We ran r²SCAN on Mn7PtN2 [P4/mmm, tetragonal] and found that its DOS at E_F is 0.50 per eV per atom.